{"compound": "La4NiSi3", "space_group": "No. 25", "system": "(001) slab, terminated by La over Ni and, on the other side, terminated by La over Si, Si, La and La", "method": "DFT (r2SCAN)", "average surface energy [J/m^2]": 0.60, "mean tensile surface stress averaged over in-plane directions [N/m]": 1.3}
{"compound": "Ge3N4", "space_group": "No. 159", "system": "point defect O(N), Wyckoff position 6c at (0.0, 0.68, 0.04)", "method": "r2SCAN with HSE06 band edges", "(1+/1-) CTL above the VBM [eV]": 3.16, "(1+/1-) CTL below the CBM [eV]": 0.64}
{"compound": "Ca3Ge4", "space_group": "No. 176", "system": "point defect Al(Ge), Wyckoff site 6h, x = 0.37, y = 0.06, z = 0.25, growth conditions giving the lowest defect formation energy", "method": "r2SCAN with HSE06 band edges", "defect formation energy at the valence band maximum (q = +1) [eV]": 0.73, "defect formation energy at the valence band maximum (q = 0) [eV]": 0.64, "defect formation energy at the valence band maximum (q = -1) [eV]": 1.06}
{"compound": "stillwellite-type BaBAsO5", "system": "(10-10) slab, terminated by O over O and BaAs, from the bulk band edges", "method": "DFT (r2SCAN)", "ionization potential (IP) [eV]": 7.29}
{"compound": "forsterite (Mg2SiO4)", "system": "point defect Mn(Mg), Wyckoff position 4c at (0.22, 0.25, 0.49)", "method": "hybrid DFT (HSE06)", "(2+/1+) CTL above the VBM [eV]": 0.78, "(2+/1+) CTL below the CBM [eV]": 5.91, "(1+/0) CTL above the VBM [eV]": 2.17, "(1+/0) CTL below the CBM [eV]": 4.52}
{"compound": "Ra2SrSe3", "space_group": "No. 164", "system": "point defect V(Ra), Δμ at the growth limit of lowest defect ΔHf", "method": "r2SCAN+rVV10 with HSE06 band edges", "defect formation energy at the valence band maximum (q = +4) [eV]": 1.99, "defect formation energy at the valence band maximum (q = +3) [eV]": 1.70, "defect formation energy at the valence band maximum (q = +2) [eV]": 1.69, "defect formation energy at the valence band maximum (q = +1) [eV]": 2.38, "defect formation energy at the valence band maximum (q = 0) [eV]": 3.25, "defect formation energy at the valence band maximum (q = -1) [eV]": 3.30}
{"compound": "AgCuS", "space_group": "No. 62", "system": "point defect Cu(i)", "method": "hybrid DFT (HSE06)", "(1+/0) CTL above the VBM [eV]": 1.13, "(1+/0) CTL below the CBM [eV]": 0.09}
{"compound": "Ga2SbSe4", "space_group": "P4/nnc", "system": "Se vacancy, in the growth that favours it most", "method": "r2SCAN+rVV10 with HSE06 band edges", "formation energy with the Fermi level at midgap [eV]": 1.94}